First-principles data

- Ga4NPAs2 (P-4m2), neutral As-on-P antisite, 32-atom cell: HSE06 calculated max. energy gap near E_F 0.700 eV, calculated ε(lowest unoccupied) − ε(highest occupied) 0.700 eV